bare Au(111), ordered monolayer of the carboxylic acid C13H23F3O2 (R-COOH → RCOO* + ½ H2, R = 12,12,12-trifluorododecyl), 4.58 molecules per nm², 1 per cell | rev-vdW-DF2 (remark: this kind of calculation missed its lab check; such tilts were far too large; without the herringbone reconstruction) | tilt angle of the tails relative to the surface normal: 37 °
vacancy-compensated Sc-doped Pca2₁ Hf₀.₇₅Zr₀.₂₅O₂, Sc on 12.5% of cation sites and vacancies on 3.12% of O sites, all stresses relaxed to zero, one SQS model Hf₂₁Zr₇Sc₄O₆₂, homogeneous (not domain-wall) switching with polar and spacer layers swapped | DFT (PBEsol) (remark: the same calculation in r2SCAN+rVV10 missed its lab check; real films switch at far lower fields) | intrinsic coercive field from the maximum slope of the switching path, forward: 6.9 MV/cm | ideal coercive field from the steepest point of the switching energy profile, backward: 4.8 MV/cm
monoclinic HfO₂, Ta-La pair (TaHf–LaHf), charge +1, spin 1/2, about C1 symmetry, nucleus: Hf with 7 O at 2.02 to 2.49 Å, 2.04 Å from the atom with the most spin | PBEsol on HSE06 geometries | Voronoi spin population of the atom: -0.009 electrons
cubic Ni₃Si (Pm-3m, No. 221), substitutional Ru impurity at the Ni site (RuNi), rich limits from the elemental reference phases or the onset of spontaneous vacancy formation, neglecting secondary compound phases | RPBE on r2SCAN geometries (remark: not checked against measurements) | heat of solution of bulk ruthenium at the Ni-rich limit: 0.78 eV | heat of solution of bulk ruthenium at the Si-rich limit: 0.21 eV
ordered Hf₀.₅Zr₀.₅O₂ (Pc, No. 7), vacancy-Y pair (VO–YZr), polar orthorhombic phase, Hf and Zr in alternate (001) planes, charge +2, spin 1/2, on the O site with 1 Hf and 2 Zr at a mean 2.11 Å, about C1 symmetry, nucleus: Hf with 7 O at 2.05 to 2.22 Å, 2.14 Å from the atom with the most spin | hybrid DFT (HSE06) (remark: the isotropic part lacks core polarization) | smallest-magnitude principal value of the ¹⁷⁷Hf hyperfine tensor: -21.3 MHz | ¹⁷⁷Hf A-tensor eigenvalue of intermediate magnitude: -22.8 MHz | largest-magnitude principal value of the ¹⁷⁷Hf hyperfine tensor: -24.1 MHz
amorphous SiO2 on amorphous InGaZnO4 (model 2), Si atom (bonded to 4 O at 1.62 to 1.65 Å; 2.8 Å from the defect's centre; 1.1 Å into the amorphous SiO2 from the interface) at an O vacancy with added H (charge +1; 1.0 Å into the amorphous InGaZnO4 from the interface) in a stack | PBEsol ΔSCF on HSE06 geometries (remark: atoms' shifts narrowly missed their lab check; one small model of the interface; includes a wider rearrangement of the stack; the frozen core made Si's shifts 12% too large in test molecules) | silicon 2p binding energy minus its average over the interior of the amorphous SiO₂ lacking the defect: 0.51 eV | silicon 2p chemical shift excluding final-state screening, referred to the average photoemission line inside the amorphous SiO₂ film without the defect: 0.83 eV | final-state relaxation component of the silicon 2p photoemission shift from the average line inside the amorphous SiO₂ before the defect is introduced: -0.32 eV
insertion TiF₄(g) + SiHCl(g) → Ti(SiHClF)F₃(g) | ωB97X-D3(BJ) | entropy change of the reaction at 298 K and 1 bar: -135.7 J/(mol K) | ZPE correction to ΔH_rxn: 9.8 kJ mol⁻¹
clean InAs(111)B(2×2) slab, reaction Ga(C2H5)3(g) → Ga(C2H5)2* + C2H5* (dissociative adsorption) at two atoms of one trimer (bare As and bare As), A = 1.92 nm² per surface cell | transition-state theory on r2SCAN+rVV10 (remark: this method missed its lab check on barriers) | lg(k/s⁻¹), adsorbed state → TS, at 400 °C: 1.9 | lg(k/s⁻¹), adsorbed state → TS, at 550 °C: 3.8 | lg(k/s⁻¹), adsorbed state → TS, at 700 °C: 5.1